Calculated properties

[PET-OMat-S (machine-learned potential)] ordered Ga0.5Al0.5P0.5Sb0.5 (space group Pmm2, no. 25), [010] axis strained uniaxially by -2.4%: E(ε) − E(0) = 4.701 meV/atom, uniaxial stress (tension positive) = -2.450 GPa
[Stillinger-Weber (force field)] zinc-blende ZnS (space group F-43m), +2% biaxial strain in the (001) plane: E(ε) − E(0) = 4.011 meV/atom, average in-plane stress (σ_xx + σ_yy)/2 (tensile > 0) = 1.650 GPa
[PET-OMAD-S+D3(BJ) (machine-learned potential)] B1 NaF, [111] axis strained uniaxially by +2%: E(ε) − E(0) = 1.115 meV/atom, uniaxial stress (tension positive) = 1.484 GPa
[PBE+D4] In (space group I4/mmm, no. 139), (110)-plane biaxial strain: +0.5% (remark: doubtful): E(ε) − E(0) = 0.349 meV/atom
[PBE] cubic BAs (space group F-43m), +1.5% biaxial strain in the (001) plane: E(ε) − E(0) = 5.639 meV/atom, average in-plane stress (σ_xx + σ_yy)/2 (tensile > 0) = 4.193 GPa
[LAK] zinc-blende CdTe (space group F-43m), +2% biaxial strain in the (001) plane: E(ε) − E(0) = 3.513 meV/atom, average in-plane stress (σ_xx + σ_yy)/2 (tensile > 0) = 0.755 GPa
[rigid-ion Morse (force field)] wurtzite ZnO (space group P63mc, no. 186), (0001)-plane biaxial strain: -0.75%: E(ε) − E(0) = 0.794 meV/atom, average in-plane stress (σ_xx + σ_yy)/2 (tensile > 0) = -1.478 GPa
[WC] Mg2Si (space group Fm-3m), -1.6% uniaxial strain along [111]: E(ε) − E(0) = 1.906 meV/atom, uniaxial stress (tension positive) = -1.778 GPa